Computed values

Q: What does DFT (LDA) give for hexagonal CaPdPb (P-62m)?
A: The mean density of states in a window of roughly ±0.4 eV centred on E$_{F}$ is 0.438 states/eV per atom.

Q: What does AM05 give for α-Ti (P63/mmc)?
A: The mean density of states in a window of roughly ±0.4 eV centred on E$_{F}$ is 1.271 states/eV per atom.

Task: estimate the DFT-r2SCAN result for the O$_{\mathrm{N}}$ defect (site 2 of 2) in orthorhombic Zr$_{2}$NbCN$_{2}$ (Imm2) (substitution level 1/10).
Answer: mean density of states in a window of roughly ±0.4 eV centred on E$_{F}$ 0.332 states/eV per atom

Q: What does DFT-PBEsol give for a neutral Ti vacancy in ZrTi3N4 (Pm-3m) (32-atom cell)?
A: The mean density of states in a window of roughly ±0.4 eV centred on E$_{F}$ is 0.407 states/eV per atom.

Q: What does DFT-r2SCAN give for Ta3Nb3C2N4 (Cm)?
A: The mean density of states in a window of roughly ±0.4 eV centred on E$_{F}$ is 0.329 states/eV per atom.

Task: estimate the TPSS result for trigonal In$_{2}$GaTe$_{2}$Se (P3m1).
Answer: mean density of states in a window of roughly ±0.4 eV centred on E$_{F}$ 0.402 states/eV per atom

Task: estimate the DFT-PBE result for the Cu$_{\mathrm{Ru}}$ defect in rhombohedral RuNiAl$_{4}$ (R-3m) (substitution level 1/4).
Answer: mean density of states in a window of roughly ±0.4 eV centred on E$_{F}$ 0.459 states/eV per atom

Measurements on Pt (Fm-3m) find a plasma energy of 5.15 eV (fcc, optical).
Q: What does DFT-PBEsol give for face-centered cubic platinum?
A: The mean density of states in a window of roughly ±0.4 eV centred on E$_{F}$ is 1.493 states/eV per atom, the direction-averaged Drude plasma frequency is 8.945 eV and the mean ρ$_{0}$ × λ over crystal directions is 3.415 10⁻¹⁶ Ω m².

Task: estimate the DFT-PBEsol result for the Ga$_{\mathrm{Si}}$ defect (site 4 of 6) in triclinic ordered Sn$_{0.25}$Ge$_{0.375}$Si$_{0.375}$ (P1) (substitution level 1/12).
Answer: mean density of states in a window of roughly ±0.4 eV centred on E$_{F}$ 0.119 states/eV per atom

Task: estimate the optB88-vdW result for SnSi5C4Ge2 (P1).
Answer: mean density of states in a window of roughly ±0.4 eV centred on E$_{F}$ 0.090 states/eV per atom

Q: What does DFT-r2SCAN give for the neutral Zr$_{\mathrm{Os}}$ defect (6-fold site) in hexagonal ZrOs$_{2}$ (P6$_{3}$/mmc) (periodic cell with 36 atoms)?
A: The mean density of states in a window of roughly ±0.4 eV centred on E$_{F}$ is 0.901 states/eV per atom.

Q: What does DFT-PBEsol give for orthorhombic TiGeSi (Fdd2)?
A: The mean density of states in a window of roughly ±0.4 eV centred on E$_{F}$ is 0.362 states/eV per atom.